Computed values

* HexSH adsorbed on amorphous HfO2 with 6.7 OH per nm², coverage 0.84 per nm², intact: rev-vdW-DF2//r2SCAN+rVV10 (remark: not checked against measurements; one small patch, and a learned potential made the glass) electronic adsorption energy ΔE_ads, exothermic negative -1.08 eV
* acetylacetone (enol) adsorbed on bare rutile SnO2(110), coverage 0.78 per nm², intact: ωB97M-V//r2SCAN+rVV10 (remark: depends on the slab's thickness; at best metastable, as a reacted form is lower in r2SCAN+rVV10) electronic adsorption energy ΔE_ads, exothermic negative -2.37 eV